r2SCAN+rVV10 run on PdRuF7 (Cccm, No. 66) finished: magnetic moment per atom = 0.00 Bohr magnetons per atom
DFT-r2SCAN run on BaNb2O6 (P4/mmm) finished: magnetic moment per atom = 0.00 Bohr magnetons per atom
DFT-r2SCAN run on Pt3B2 (Pbcn) finished: magnetic moment per atom = 0.00 Bohr magnetons per atom
DFT-r2SCAN run on Ca2Fe2O5 (Pmc21, No. 26) finished: magnetic moment per atom = 0.00 Bohr magnetons per atom
r2SCAN+U run on Ni3F8 (P2, No. 3) finished: magnetic moment per atom = 0.00 Bohr magnetons per atom
r2SCANh run on BC2N (Pmm2, No. 25) finished: magnetic moment per atom = 0.00 Bohr magnetons per atom
DFT-r2SCAN run on RbPd2H2 (I4/mmm, No. 139) finished: magnetic moment per atom = 0.00 Bohr magnetons per atom
r2SCAN+rVV10 run on LaAc2O4Br (P4/mmm, No. 123) finished: magnetic moment per atom = 0.00 Bohr magnetons per atom
DFT-r2SCAN run on ScB (Pm-3m, No. 221) finished: magnetic moment per atom = 0.00 Bohr magnetons per atom
HSEsol run on HfIBr (P21/m, No. 11) finished: magnetic moment per atom = 0.00 Bohr magnetons per atom
DFT-r2SCAN run on Ra2BaWO6 (C2/m) finished: magnetic moment per atom = 0.00 Bohr magnetons per atom
DFT-r2SCAN run on Na11Bi4 (Pm-3m) finished: magnetic moment per atom = 0.00 Bohr magnetons per atom